DFT results

formula, symmetry, functional, result
SrMgLa2, "Pmm2, #25", HSEsol, DOS near E_F (about ±0.2 eV) 1.019 states/eV per atom; Fermi velocity averaged over the Fermi surface 3.154 10⁵ m/s
AgCu3, Cmmm, rSCAN, computed band gap E_g 0.00 eV